{"compound": "amorphous phase of Ga₂O₃", "system": "one Ar atom, at one cell's bottleneck, in a ring of 5 Ga and 5 O atoms, centred 1.67 Å from the nearest atom of the undisturbed glass, closest contact Ar to O 2.36 Å", "method": "rev-vdW-DF2 on r²SCAN+rVV10 geometries", "remark": "not checked against measurements; a learned potential made the glass; bonds of the glass change; a lower path may be missing; the top is approximate, as no saddle converged", "activation energy for permeation, from the gas phase to the top of the easiest path through the glass [eV]": 4.95, "migration barrier from the lowest-energy site to the highest saddle point on the most favorable path through the glass [eV]": 4.57}
{"compound": "hydroxyl-covered α-Al₂O₃(0001) surface bearing 15.3 bridging OH groups nm⁻²", "system": "reaction O-H* + Ga2Cl6 → O-Ga2Cl5* + HCl (first ligand exchange), 1.37 nm² cell", "method": "r²SCAN+rVV10", "ZPE correction to the activation barrier, relative to the adsorbed state [eV]": -0.16, "zero-point energy correction to the transition-state energy relative to the separated reactants [eV]": -0.14}